First-principles data

At the r2SCAN+rVV10 level, SnGe2Sb2Te6 in Cm shows a lattice parameter along the a axis of 7.360 angstrom, a lattice parameter b of 4.254 angstrom and a cell length c of 21.64 angstrom.